Calculated properties

Pt_Si–H complex near the SiO₂/Si(001) interface (model 3), located in Si, interface 1 at a distance of 3.4 Å
functional: HSE06
remark: one site in one model; one charge is only metastable; not checked against measurements
(-1/-2) charge transition level above the Si VBM: 1.37 eV

O_i close to the Si(001)–HfO₂ boundary, 0.9 Å into the amorphous HfO2 from interface 2, the lower (001) face of Si against HfO2, bonded to 1 Hf + 1 Si at charge 0, bonded to 1 Hf + 1 Si at charge -2
functional: r²SCAN
remark: one site in one model; one charge is only metastable; the glass itself may hold the carrier; the defect moves or rebonds away from this site; the same calculation in HSE06 missed its lab check
(0/-2) charge transition level above the Si VBM: 1.46 eV

O vacancy near the interface in HfO₂/SiO₂/Si(001), interface 3, second contact of SiO₂ with HfO₂, 2.3 Å into a-SiO₂, site coordinated by 2 Si
functional: HSE06
remark: one site in one model; a metastable level; includes a wider rearrangement of the stack; not converged with the cell's size; this method missed its lab check
(+2/+1) charge transition level above the Si VBM: 1.05 eV
depth of the (+2/+1) transition level below the Si conduction band edge: 0.08 eV
+2/+1 trap level above the valence band edge of amorphous HfO₂: 4.26 eV
(+2/+1) charge transition level below the CBM of amorphous HfO₂: 1.29 eV
+2/+1 trap level above the valence band edge of amorphous SiO₂: 4.87 eV
(+2/+1) charge transition level below the CBM of amorphous SiO₂: 2.60 eV

V_Si near the Si₃N₄/Si(111) interface, 0.7 Å into Si from interface 1, site bonded to 1 N and 3 Si
functional: HSE06
remark: one site in one model; the defect moves or rebonds away from this site; includes a wider rearrangement of the stack; this method missed its lab check
(+2/+1) charge transition level above the Si VBM: 0.45 eV
depth of the (+2/+1) transition level below the Si conduction band edge: 0.67 eV
+2/+1 trap level above the valence band edge of amorphous Si₃N₄: 1.94 eV
(+2/+1) charge transition level below the CBM of amorphous Si₃N₄: 2.50 eV

H_i near the interfaces of the Hf₀.₅Zr₀.₅O₂/SiO₂/Si(001) stack, 0.7 Å into the amorphous SiO2 from interface 2, the first interface of SiO2 with Hf0.5Zr0.5O2, bonded to 1 O at charge +1, bonded to 1 Hf + 1 Zr at charge -1
functional: r²SCAN
remark: one site in one model; one charge is only metastable; the H stays a proton, with its electrons on the stack's own atoms; the same calculation in HSE06 missed its lab check
(+1/0) charge transition level above the Si VBM: 1.19 eV